First-principles data

| compound | symmetry | system | theory | remark | result |
|---|---|---|---|---|---|
| TiCr5 | No. 12 | - | PBEsol | - | E_form 0.00 eV/atom |
| Ba2Cd4P2SbAs | No. 107 | - | r²SCAN | - | theoretical density 5.212 g/cc; average nearest-neighbour interatomic distance 2.790 Å; lattice constant a 6.489 Å; cell parameter along the c axis 14.88 Å; average nearest-neighbor distance at the 2-coordinate Cd site 2.616 Å |
| anti-ThCr2Si2-type La2BiO2 | - | biaxially strained by +1.6% in the (001) plane | SevenNet-l3i5 (machine-learned potential) | - | lowest zone-center optical phonon frequency (negative if imaginary) 49.92 1/cm |
| Sr2AlVO6 | Fm-3m | - | PBEsol | - | cell volume per atom 10.8 Å3/atom |
| Ra2LaMoO6 | No. 225 | (001) biaxial strain, ε∥ = -1.5%, ε⊥ = 0 | HSE06 | - | average DOS within approximately ±0.2 eV of the Fermi level 0.312 states/eV per atom; total energy per atom referenced to zero strain 7.921 meV per atom; average in-plane stress (σxx + σyy)/2 (tensile > 0) -5.461 GPa |
| ScNbP2 | No. 166 | - | PBEsol | - | elastic Debye temperature θD 533.0 K |
| CaInMnF6 | No. 149 | - | SevenNet-l3i5 (machine-learned potential) | doubtful: it relaxed to a cell whose proportions differ from the given one's by over 8% | G_VRH 19.65 GPa; modulus of elasticity (Hill average) 52.30 GPa; elastic tensor component C11 92.13 GPa; elastic tensor component C12 51.43 GPa; elastic tensor component C13 41.56 GPa; elastic tensor component C33 48.77 GPa |
| Ca2InGaN2 | No. 99 | at a pressure of 3 GPa | HSE06 | - | lowest zone-center optical phonon frequency (negative if imaginary) 109.8 1/cm |